DFT results

| Crystal | Theory | Remark | Site-exchange rate per path with a top-layer atom, 25 °C [s⁻¹] | Site-exchange rate per path with a top-layer atom, 100 °C [s⁻¹] | Site-exchange rate per path with a top-layer atom, 250 °C [s⁻¹] | Site-exchange rate per path with a top-layer atom, 400 °C [s⁻¹] |
|---|---|---|---|---|---|---|
| a single Pt adatom on Cu(110) under 3% of biaxial tension | transition-state theory on RPBE with r2SCAN+rVV10's prefactor | not checked against measurements; the adatom is metastable, as it's lower once it enters or rearranges the surface; the prefactor is assumed, and may be tenfold off | 2.8e+06 | 4.1e+07 | 8.7e+08 | 4.7e+09 |
| a single Au adatom on Fe(100) | transition-state theory on r2SCAN+rVV10 with RPBE's prefactor | this method missed its lab check on barriers; the prefactor is assumed, and may be tenfold off | 2.6e-05 | 0.061 | 420 | 57000 |
| single Re adatom on the Al(111) surface | transition-state theory on PBEsol | the same calculation in r2SCAN+rVV10 missed its lab check on barriers; the adatom is metastable, as it's lower once it enters or rearranges the surface; functionals disagree on its spin; the prefactor is assumed, and may be tenfold off; only a scale, as the barrier is under 3 kT | 3.5e+11 | 7.8e+11 | 2.1e+12 | 3.9e+12 |
| single Pb adatom on the W(100) surface | transition-state theory on PBEsol with r2SCAN+rVV10's prefactor | the same calculation in r2SCAN+rVV10 missed its lab check on barriers; the prefactor is assumed, and may be tenfold off | 1.7e-15 | 5.1e-10 | 0.00091 | 2.6 |
| single Pd adatom on the Ag(100) surface | transition-state theory on PBEsol with r2SCAN+rVV10's prefactor | the same calculation in r2SCAN+rVV10 missed its lab check on barriers; the prefactor is assumed, and may be tenfold off | 22 | 3800 | 1.4e+06 | 3.5e+07 |